When SrCoMoN3 [C2/m] is calculated with DFT-r2SCAN (remark: the magnetic order is undecided), the magnetic moment per atom is 0.02 Bohr magnetons per atom.